compound  symmetry  method  average nearest-neighbor distance at the 4-coordinate La site [Å]
monoclinic LaPbO2F  P21/m  PBEsol  2.373